GGA-PBEsol predicts that Mg diffusion in bulk fcc Ir (remark: the same calculation in r2SCAN missed its lab check) has an E(substitutional Mg) − E(most stable Mg state there) of 0.00 eV and an energy difference between the substitutional Mg–vacancy pair on Ir sites and the most stable state of Mg there of 1.84 eV.
r²SCAN gives an O atom (bonded to 2 Ga and 1 Zn at 1.83 to 1.94 Å) in gallium zinc oxide (amorphous, 1 Ga per 1 Zn) (defect-free, quenched sample 4) (remark: such values missed their lab check; a learned potential made the glass) a ¹⁷O quadrupolar coupling constant C_Q of 4.95 MHz and a quadrupolar asymmetry parameter ηQ of 0.26.
r2SCAN on HSE06 geometries predicts that the (Li_{Ga} + Zr_{Ga}) complex in monoclinic gallium oxide (charge 0, spin 1/2, on the Ga site with 4 O at a mean 1.84 Å and the Ga site with 6 O at a mean 2.00 Å, about C1 symmetry, nucleus: Ga with 6 O at 1.92 to 2.07 Å, 2.0 Å from the atom with the most spin) has a net unpaired spin inside the atomic Voronoi polyhedron of -0.007 electrons.
r²SCAN gives Ti-doped InGaZnO4 (R3m, 4% of Zn sites, 4.9×10²⁰ cm⁻³) (crystal with Ga and Zn in separate layers, periodic array of neutral dopants, at the undoped r2SCAN lattice, no spin-orbit coupling) (remark: the same calculation in HSE06 missed its lab check) an optical effective mass for E ∥ c (pure host, rigid bands, equal electron count) of 0.424 m0 and a Drude effective mass transverse to the c axis of the dopant-free host with the same number of electrons in rigid bands of 0.411 m0.
PBEsol ΔSCF on r2SCAN+rVV10 geometries predicts that an Al atom (bonded to O and 2 C, and to O of the surface) of intact adsorbed AlMe2(OiPr) on hydroxylated monoclinic ZrO2(-111) surface (4.5 bridging OH/nm²) (coverage 0.75 per nm²) (remark: not checked against measurements; a bond of the surface opens) has an Al 2p3/2 binding energy shift vs. gaseous dimethylaluminum isopropoxide (reference Al bonded to O and 2 C) of -1.65 eV.
RPBE gives a single P atom adsorbed on Rh(111) (remark: not checked against measurements) an adatom adsorption energy E_ads (gas-phase atom as zero, negative if bound) of -5.104 eV.
HSE06 on r2SCAN geometries predicts that an O atom (bonded to 4 Zn; 3.21 Å from the defect) at an O vacancy (charge 0; the missing O was bonded to 5 Zn; nearest metals Zn at 1.9 Å, Zn at 2.0 Å, Zn at 2.1 Å, Zn at 2.4 Å and Zn at 2.6 Å) in gallium zinc oxide (amorphous, 1 Ga per 5 Zn) (remark: such values missed their lab check; a learned potential made the glass) has a ¹⁷O quadrupolar coupling constant C_Q of 3.13 MHz.
rev-vdW-DF2 predicts that a bilayer of BiTeBr (Te-Bi-Br from the bottom) in AbC CaB stacking (sites lettered from the bottom, anions in capitals) (remark: not checked against measurements; sensitive to the choice of valence shells) has an E_rel (reference: AbC AbC stacking) of 90.11 meV per unit cell and a vdW gap d_vdW (atomic plane to atomic plane) of 3.843 angstrom.